First-principles data

We ran HSE06 on r2SCAN geometries on an O atom (bonded to 2 In and 1 Zn; 3.99 Å from the defect) at interstitial H (charge -1; as H on metal; nearest metals In at 1.9 Å, In at 1.9 Å, Zn at 2.9 Å, Ga at 3.1 Å and Zn at 3.7 Å) in amorphous InGaZnO4 (cooled at 270 K/ps) (remark: such values missed their lab check; a learned potential made the glass; usually not the lowest form at this charge) and found that its NQCC C_Q for ¹⁷O is 5.62 MHz.

We ran DFT-r2SCAN on an O atom (bonded to 4 Zn; 3.94 Å from the defect) at an O vacancy holding two H (charge +2; as one H on metal and a hydroxyl; the missing O was bonded to 2 Ga and 1 Zn; nearest metals Ga at 1.9 Å, Ga at 2.0 Å, Zn at 2.9 Å, Ga at 3.3 Å and Ga at 3.3 Å) in amorphous In-Ga-Zn oxide (In:Ga:Zn = 1:3:2) (remark: such values missed their lab check; a learned potential made the glass) and found that its NQCC C_Q for ¹⁷O is -1.33 MHz and its quadrupolar asymmetry parameter ηQ is 0.71.

We ran DFT-r2SCAN on an O atom (neighbours In at 2.13 Å (which has 5 O), In at 2.16 Å (5 O), Ga at 2.20 Å (5 O), In at 2.33 Å (5 O); 2.44 Å from the defect) at an O vacancy (charge +2; the missing O was bonded to 4 In; nearest metals In at 2.1 Å, In at 2.5 Å, In at 2.6 Å, In at 2.7 Å and Zn at 3.6 Å) in amorphous 2:1:1 indium-gallium-zinc oxide (remark: such values missed their lab check; a learned potential made the glass) and found that its NQCC C_Q for ¹⁷O is 3.69 MHz and its quadrupolar asymmetry parameter ηQ is 0.69.

We ran DFT-r2SCAN on an O atom (bonded to 2 In, 1 Ga and 1 Zn; 3.85 Å from the defect) at interstitial H (charge -1; as H on metal; nearest metals In at 1.9 Å, In at 1.9 Å, Zn at 3.5 Å, Zn at 3.5 Å and In at 3.6 Å) in amorphous In-Ga-Zn oxide (In:Ga:Zn = 4:2:3) (remark: such values missed their lab check; a learned potential made the glass; usually not the lowest form at this charge; includes a lasting rearrangement of the glass) and found that its NQCC C_Q for ¹⁷O is 1.80 MHz and its quadrupolar asymmetry parameter ηQ is 0.52.